Crystal  Symmetry  Case  Theory  Remark  Mean electron mass [m_e]
ordered SnS1.8Se0.2  -  sheet  GGA-PBEsol  doubtful  0.35
KLaHfTiO6  F-43m  -  GGA-PBE  doubtful  0.67